ZrCr₂ (space group Cmcm, No. 63), (1 1 0) facet by DFT (r2SCAN) => work function 3.91 eV